Computed values

- clean molybdenum (110) versus OH-terminated amorphous HfO2 (6.7 OH/nm²), initial uptake of MoCl5 after the inhibitor pyridine (100 Pa; a layer with a one-molecule gap in each cell wherever it stays), precursor pressure of 10 Pa: transition-state theory on r2SCAN+rVV10 (no better than guessing on published processes) (remark: this method missed its lab check on sticking probabilities; first steps on ideal surfaces, not a film's selectivity; one patch of a glass that a learned potential made; this approach missed its lab check on selectivity; uptake on HfO2 may be too high; uptake on Mo(110) may be too high) log10 of the uptake rate on Mo(110) over that on HfO2 (250 °C) 0.0, log10 of the uptake rate on Mo(110) over that on HfO2 (400 °C) 0.0, log10 of the uptake rate on Mo(110) over that on HfO2 (550 °C) 0.0